Simulation summary

r²SCAN run on Nb21S8 in #87, (130) surface finished: surface formation energy = 1.7 J/m2
r²SCAN run on Zr6Ru7Al16 in Fm-3m, (110) surface finished: surface formation energy = 1.9 J/m2
r2SCAN+rVV10 run on CuBe2GaSe4 in I-42m, (111) surface (remark: may be polar) finished: surface formation energy = 0.8 J/m2
r2SCAN+rVV10 run on AuSi in Cmcm, (001) surface finished: surface formation energy = 1.1 J/m2
r²SCAN run on Li3Sr2Sn5 in #72, (021) surface finished: surface formation energy = 0.6 J/m2
r²SCAN run on BiScO3 in R3c, (0001) surface (remark: may be polar) finished: surface formation energy = 1.3 J/m2
r²SCAN run on diniobium carbide in #164, (0001) surface finished: surface formation energy = 2.6 J/m2
r2SCAN+U run on Nd8Cr7RuO24 in #2, (1-10) surface finished: surface formation energy = 1.7 J/m2
r²SCAN run on calcium metagermanate in #63, (130) surface finished: surface formation energy = 0.8 J/m2
r²SCAN run on Sc2IrGa8 in #123, (102) surface finished: surface formation energy = 1.2 J/m2
r²SCAN run on CePdSb in #194, (10-13) surface (remark: perhaps lowered by a distortion) finished: surface formation energy = 0.9 J/m2
r²SCAN run on Ba2CaSi4B2O14 in #121, (001) surface (remark: may be polar) finished: surface formation energy = 1.2 J/m2